Crystal  Space group  Case  Functional  Remark  Result
Th2In (312) surface  I4/mcm, tetragonal  -  r²SCAN+rVV10  -  electron work function 3.50 eV
CrNi6In  P4/mmm, tetragonal  -  r²SCAN  the magnetic order is undecided  largest local moment 2.33 Bohr magnetons; saturation magnetisation μ_0M_s 0.17 T; magnitude of the spin polarization at the Fermi level 80 %; E(lowest non-FM order) − E(FM) 2 meV per magnetic atom
Fe3GaGe2 (0001) surface  P6/mmm, hexagonal  -  RPBE  -  E_ads(O) from RPBE -0.36 eV
V6FeNi  Pm-3  (211) surface  r²SCAN  -  electron work function 4.08 eV
CaFe2O4-type BaLa2O4  -  metal: Al, role: anode  r²SCAN  -  average discharge voltage to a 0.05 V cutoff vs. Al metal 0.13 V; specific capacity Q for Al at potentials ≥ 0.05 V 1342 mAh/g; ΔV/V_0 after Al uptake to a lower cutoff of 0.05 V 126 %
Cu2InGaTe4  I-4, tetragonal  -  HSE06+D3  -  volume per atom 27.6 Å3/atom
Pr24Mg7Mo  P4/mmm, tetragonal  -  GGA-PBEsol  4f moments left out  net spin moment 0.00 μ_B/atom
Ti8Si  I4/mmm, tetragonal  -  r²SCAN  -  net spin moment 0.00 μ_B/atom
anti-rutile Ti2N  -  -  r²SCAN  -  elongation of the Wulff shape 1.07; Wulff shape flatness 1; Wulff area fraction of the main facet family 40 %; weighted surface energy γ̄ (Wulff shape) 2.504 J/m²; formation energy at a particle size of 5 nm -1.216 eV/atom; Wadell sphericity of the Wulff polyhedron 0.95
luzonite-type In0.75Ga0.25As (310) surface  P-43m, cubic  -  r²SCAN  -  surface energy σ 0.82 J/m²
NaLuS2  R-3m, rhombohedral  -  HSE06  -  calculated E_gap 3.23 eV
Mg7TcBe8Si16P32  P1, triclinic  -  r²SCAN  -  volume per atom 18.6 Å3/atom